Compound	System	Functional	Remark	Kinetic energy of the scattered Ar [eV]	Percentage of initial kinetic energy retained by the reflected argon [%]	Exit angle of the scattered Ar from the surface normal [deg]	Total scattering angle of reflected Ar with respect to the incident beam direction [deg]
bare Cu(111)	one impact of a neutral 25 eV Ar atom, incident along the normal, aimed at a point 0.1 Å from the middle of the widest gap between the top atoms, on a line that passes 1.36 Å from Cu at the top and 1.47 Å from Cu at the top, slab at 0 K	r2SCAN molecular dynamics	not checked against measurements; one trajectory, not a mean	2.17	8.7	3	177
bare m-HfO2(-111) surface	one impact of a neutral 25 eV Ar atom, incident along the normal, on a line that passes 0.83 Å from O 1.0 Å below the top and 1.46 Å from Hf 1.5 Å below the top, slab at 0 K	r2SCAN molecular dynamics	not checked against measurements; one trajectory, not a mean	1.84	7.4	13	167
(0001) facet of a graphite crystal	one impact of a neutral 30 eV Ar atom, incident along the normal, aimed at a point 0.1 Å from the middle of the widest gap between the top atoms, on a line that passes 1.32 Å from C at the top and 1.36 Å from C at the top, slab at 0 K	r2SCAN molecular dynamics	not checked against measurements; one trajectory, not a mean	3.18	10.6	3	177
Si(100)-(2×1) surface with all dimers doubly occupied by Br (one per dimer atom)	one impact of a neutral 50 eV Ar atom, incident along the normal, aimed at a point 0.1 Å from the highest atom, which is Br, on a line that passes 0.10 Å from Br 2.1 Å above the top and 0.70 Å from Si at the top, slab at 0 K	r2SCAN molecular dynamics	not checked against measurements; one trajectory, not a mean	8.21	16.4	16	164
bare Mo(110)	one impact of a neutral 15 eV Ar atom, incident along the normal, aimed at a point 0.1 Å from the middle of the widest gap between the top atoms, on a line that passes 1.56 Å from Mo at the top and 1.72 Å from Mo at the top, slab at 0 K	r2SCAN molecular dynamics	not checked against measurements; one trajectory, not a mean	3.12	20.8	8	172